HSE06 run on Co4PtAl5 (space group P4/mmm), neutral Co vacancy (site 2 of 2), 40-atom cell finished: DOS near EF (about ±0.4 eV) = 0.193 states/eV per atom
HSE06 run on CsSnSb (space group P63mc) finished: calculated largest eigenvalue gap in the neighborhood of the Fermi level = 0.533 eV, calculated ε(lowest unoccupied) − ε(highest occupied) = 0.533 eV
MS-PBEl run on Hf4AuS8 (space group F-43m), (001) face, d_slab = 10.4 Å finished: calculated Eg = 0.0 eV
rVV10 run on CuI2O6 (space group P21/m), neutral Cu vacancy, 36-atom cell, from the pure elements finished: formation energy = 2.9 eV